In2GaSbAs4 (space group I-4) by DFT-PBEsol -> crystallographic density Dx 5.290 g/cm^3, average nearest-neighbor distance 2.569 angstrom, cell length a 6.056 angstrom, c-axis lattice parameter 12.34 angstrom, mean Sb-site bond distance (CN = 4) 2.772 angstrom
ordered In0.5Sc0.5N (space group P4/mmm) by DFT-PBE -> modulus of rigidity (Hill average) 110.6 GPa, VRH Young's modulus 274.6 GPa, elastic stiffness c11 353.3 GPa, elastic stiffness c12 65.95 GPa, elastic stiffness c13 120.2 GPa
Cu2NiS3 (space group P-6m2) by SevenNet-0 (machine-learned potential) -> ΔHf -0.19 eV/atom
ZrNb2CN2 (space group P3m1) by DFT-r2SCAN -> crystallographic density Dx 7.707 g/cm^3, average nearest-neighbor distance 2.227 angstrom, cell length a 3.184 angstrom, c-axis lattice parameter 7.780 angstrom, mean Zr-site bond distance (CN = 6) 2.296 angstrom
GeTiO4 (space group P-4m2) by DFT-PBEsol -> V/N 9.7 A^3/atom
Cu4Ga4S3Se5 (space group P3m1) by optB86b-vdW (remark: doubtful: it includes the strain energy of another functional's geometry) -> ΔHf -0.26 eV/atom
Pb3HfNb2O9 (space group Cmmm), -1% biaxial strain parallel to (001) by DFT-r2SCAN -> electronic DOS in a window of about ±0.4 eV centered on the Fermi energy 0.304 states/eV per atom, strain energy Es 3.410 meV atom⁻¹, direction-averaged in-plane stress σip (positive for tension) -4.031 GPa
Na2GeSnO4 (space group P-6m2) by DFT-PBE -> crystallographic density Dx 4.162 g/cm^3, average nearest-neighbor distance 2.129 angstrom, cell length a 3.832 angstrom, c-axis lattice parameter 9.455 angstrom, mean Ge-site bond distance (CN = 3) 2.212 angstrom
Ga5AlN6 (space group Cm), -1.2% biaxial strain parallel to (001) by GFN1-xTB (tight binding) -> V/N 12.6 A^3/atom
Cu3S4 (space group Fd-3m) by DFT-r2SCAN -> crystallographic density Dx 4.620 g/cm^3, average nearest-neighbor distance 2.265 angstrom, cell length a 9.715 angstrom, average Cu-site bond length (first coordination sphere) 2.326 angstrom
NbW3CN3 (space group Cm), -3% biaxial strain in the (001) plane by DFT-PBE -> V/N 10.1 A^3/atom
Li2NbOsO6 (space group R3) by DFT-PBE -> electronic DOS in a window of about ±0.2 eV centered on the Fermi energy 0.594 states/eV per atom
ordered Ge0.5Si0.5O2 (space group Pmn21) by DFT (LDA) -> orientationally averaged effective hole mass (harmonic average) 1.317 mₑ
InAlSb2 (space group R3m) by PBE0@PBE -> calculated direct band gap 1.401 eV
Bi2ScAlO6 (space group P-6m2) by DFT-PBEsol -> static dielectric constant κ 37.8
InGaSe3 (space group R32) by DFT (LDA) -> V/N 23.0 A^3/atom